Simulation summary

| formula | space group | method | average volume per atom [Å^3/atom] |
|---|---|---|---|
| VCr2B6 | P6/mmm | r2SCAN | 7.8 |